Simulation summary

HSE gives BaCa5Ir2O12 in P1 a total magnetic moment per atom of 0.30 μB/atom.